Simulation summary

optB86b-vdW on r2SCAN geometries gives Be migration by the vacancy mechanism in NbAl3 in I4/mmm (on Al's site, paired with a vacancy of Al, rich limits set by the pure elements or spontaneous vacancies, ignoring other compounds) (remark: the same calculation in r2SCAN missed its lab check; diffusion in real samples may be far faster) a Nb-rich activation energy for diffusion via equilibrium vacancies of 2.83 eV and an Al-rich activation energy for diffusion via equilibrium vacancies of 3.39 eV. r²SCAN predicts that Si on Hf's site next to Sr on Hf's site in HfZrO4 in Pc (polar orthorhombic phase, Hf and Zr in alternate (001) planes, charge -2, C1 symmetry, local vibrational mode: the highest of 3) (remark: its lab check passed, but had no case like this) has an isotopic shift Δν in the harmonic approximation (³⁰Si relative to ²⁸Si at the Si atom of the defect) of -6.2 1/cm. PBEsol on HSE06 geometries gives Mg on Al's site next to Si on Al's site in θ-Al2O3 in C2/m (charge -1, spin 1/2, on the Al site with 4 O at a mean 1.77 Å and the Al site with 6 O at a mean 1.93 Å, about C1 symmetry, nucleus: Mg with 6 O at 2.00 to 2.13 Å, part of the defect, 3.36 Å from the atom with the most spin) (remark: this charge is never the stable one; the isotropic part lacks core polarization) an isotropic HFCC of magnesium-25 of -0.40 MHz and an anisotropic ²⁵Mg hyperfine coupling constant b (A∥ = a + 2b) of -0.05 MHz. r2SCAN ΔSCF on r2SCAN+rVV10 geometries predicts that a surface N atom (bonded to 2 H and Al, and to Ti of the adsorbate; 0.1 Å above the adsorbate-free surface's top heavy atom) beside the adsorbed product of the step N-H* + TiCl4 → N-TiCl3* + HCl on AlN(10-10) with coadsorbed NH2 and H, one on each first-layer Al and N atom, respectively (coverage 1.08 per nm²) (remark: its lab check passed, but had no case like this; the product may have lower forms) has a N 1s core ionization energy (relative to the vacuum level of the surface with no adsorbate, calibrated using one experimental peak) of 402.36 eV, a XPS chemical shift of N 1s from the substrate component of 1.49 eV, a N 1s XPS shift due to initial-state effects, measured from the substrate's own peak of 0.63 eV and a final-state contribution to the N 1s core-level shift relative to the substrate peak of 0.86 eV. PBEsol ΔSCF on r2SCAN+rVV10 geometries predicts that a Cl atom (in Cl5Si2; bonded to Si; accepting an H bond from O) of the adsorbed product of the step O-H* + Si2Cl6 → O-Si(SiCl3)Cl2* + HCl (SiCl3 = trichlorosilyl) on OH-terminated bixbyite In2O3(111) with a bridging OH density of 3.4 nm⁻² (coverage 0.56 per nm²) (remark: not checked against measurements; the product may have lower forms) has a Cl 2p3/2 binding energy minus that of Cl bonded to Si in gaseous Si2Cl6 of -3.74 eV. transition-state theory on RPBE//r2SCAN+rVV10 gives the reaction O-H* + WF6 → O-WF5* + HF (first ligand exchange) on OH/NH-terminated β-Si3N4(0001) (6.0 and 6.0 nm⁻², respectively) (1.50 nm² cell) (remark: r2SCAN+rVV10 missed its lab check on barriers; a lower path may exist) a log10 reaction rate (s⁻¹ per free site, from the gas, 1 Torr, 100 °C) of -21.5, a log10 reaction rate (s⁻¹ per free site, from the gas, 1 Torr, 200 °C) of -16.8, a log10 reaction rate (s⁻¹ per free site, from the gas, 1 Torr, 300 °C) of -13.7 and a log10 reaction rate (s⁻¹ per free site, from the gas, 1 Torr, 400 °C) of -11.5. r2SCAN molecular dynamics gives a recoiling B atom in BN (hexagonal BN structure, bonded to 3 N, 192-atom cell at 0 K, at r2SCAN+rVV10's lattice, kicked about 3° off [11-20], 33° from pointing at a bonded neighbour, on a line that passes 0.1 Å from the B atom 2.5 Å ahead) a peak kinetic energy of the most energetic secondary recoil for a primary recoil of 11.9 eV of 2.6 eV, a peak kinetic energy of the most energetic secondary recoil for a primary recoil of 14.3 eV of 3.1 eV, a peak kinetic energy of the most energetic secondary recoil for a primary recoil of 17.2 eV of 3.5 eV, a peak kinetic energy of the most energetic secondary recoil for a primary recoil of 20.6 eV of 4.1 eV, a peak kinetic energy of the most energetic secondary recoil for a primary recoil of 24.8 eV of 4.6 eV and a peak kinetic energy of the most energetic secondary recoil for a primary recoil of 29.7 eV of 5.3 eV. r2SCAN+rVV10 on rev-vdW-DF2 geometries gives an ordered monolayer of the carboxylic acid C13H23F3O2 (R-COOH → RCOO* + ½ H2, R = 12,12,12-trifluorododecyl) on bare TiN(100) surface (3.74 molecules per nm², 1 per cell) (remark: this kind of calculation missed its lab check; such changes were mostly too negative) a work-function modification Δϕ due to the coating of 1.08 eV.